Computed values

Compound, Symmetry, Functional, Lattice constant a [Å], Lattice constant b [Å], Lattice constant c [Å], Density [g/cm³], Mean distance to the nearest neighbour [Å], Shortest distance from Ti to its first shell of neighbours [Å]
Ti3VSi8, C222, PBEsol, 8.108, 8.443, 4.710, 4.318, 2.494, 2.511